With r2SCAN, we obtain for monoclinic P21/c Hf$_{0.25}$Zr$_{0.75}$O$_{2}$ with uncompensated V_O on 6.25% of the O sites (cell and ions relaxed to zero stress, single Zr$_{24}$Hf$_{8}$O$_{60}$ SQS cell) (remark: not checked against measurements) an energy relative to the polar Pca21 phase of -41.4 meV per formula unit. Calculations on the $\mathrm{O_{i}}$-$\mathrm{Cl_{O}}$ complex in m-zirconium dioxide (q = -1, 3-fold coordinated O site, host O–Zr bond lengths 2.05–2.16 Å) with r2SCAN yield a Bader charge of O (one atom 1.4 Å from the defect's centre) of -1.29 e, a Bader charge of Zr (one atom 2.0 Å from the defect's centre) of 2.62 e, a Bader charge of Zr (one atom 2.1 Å from the defect's centre) of 2.64 e, a Bader charge of Zr (one atom 2.5 Å from the defect's centre) of 2.60 e, a Bader charge of O (one atom 2.5 Å from the defect's centre) of -1.36 e and a Bader charge of O (one atom 2.6 Å from the defect's centre) of -1.31 e. Calculations on a C atom (bonded to 3 F and C) of intact adsorbed CF3COOH on uncovered (111) face of iridium (adsorbate coverage of 0.98 per nm²) with PBEsol ΔSCF on r2SCAN+rVV10 geometries (remark: not checked against measurements) yield a core-level C 1s binding-energy shift (relative to C bonded to 3 F and C in gaseous CF3COOH, after adding the adsorbate-free surface's work function) of -2.48 eV. Calculations on a surface Hf atom (bonded to 6 O, and to C of the adsorbate; 1.6 Å below the adsorbate-free surface's top heavy atom) beside intact adsorbed hexafluorobutadiene on hydroxylated monoclinic HfO$_{2}$($\bar{1}$11) surface (2.3 terminal OH/nm², 2.3 bridging OH/nm²) (adsorbate coverage of 0.76 per nm²) with r2SCAN ΔSCF on r2SCAN+rVV10 geometries (remark: its lab check passed, but had no case like this; its calibration, in a metal, may not carry over; a bond of the surface opens; less sure for a transition metal in a compound) yield a core-level Hf 4f7/2 binding energy (from the vacuum level of the adsorbate-free surface, calibrated to one measured line) of 21.03 eV. Calculations on gaseous MoMe5 (name: pentamethylmolybdenum) with B2GP-PLYP-D3(BJ)//ωB97X-D3(BJ) (remark: not checked against measurements) yield a vertical ionization energy of 6.98 eV, an adiabatic ionization energy (the cation is rearranged) of 6.63 eV, an adiabatic electron affinity of 1.03 eV and an anion vertical detachment energy of 2.20 eV. Calculations on bis(ethylcyclopentadienyl)ruthenium adsorbed on a full inhibitor layer of HCOOH (bound by HCOOH + OH* → CHO2* + H2O; 4.1 per nm²), less one molecule per cell, on a-SiO$_{2}$ with a surface OH coverage of 4.1 per nm² (simulation cell cross-section 1.45 nm²) with r2SCAN+rVV10 (remark: not checked against measurements; one patch of a glass that a learned potential made; the slab has a lower form) yield a molecular adsorption energy (negative if bound) of -0.88 eV. With ωB97M-V//ωB97X-D3(BJ), we obtain for InCl$_{2}$Br⁻(g) → InCl$_{2}$(g) + Br⁻(g) (remark: not checked against measurements) a dissociation energy at 0 K of 2.32 eV. Calculations on an isolated B⁰–Ar⁰ atom pair (zero of energy at infinitely separated atoms, lowest electronic state obtained) with scalar-relativistic CCSD(T) (remark: not checked against measurements) yield an interaction energy (0.7 Å apart) of 115.2 eV, an interaction energy (0.8 Å apart) of 74.00 eV, an interaction energy (0.9 Å apart) of 46.68 eV, an interaction energy (1 Å apart) of 29.40 eV, an interaction energy (1.1 Å apart) of 18.71 eV and an interaction energy (1.2 Å apart) of 12.15 eV.